Crystal, System, Functional, B height above the topmost atoms of the clean surface [Å], Shift of B from its lattice site [Å], Shortest B–Si distance [Å], Shortest B–Ti distance [Å], Bader net atomic charge Q(B) [e], Maximum relaxation distance of any host atom [Å]
B in place of one Si atom 4.6 Å below the Si/Ti-terminated C54-TiSi2(131) surface, axes a < b < c, rev-vdW-DF2, -4.60, 0.04, 2.31, 2.48, -0.84, 0.22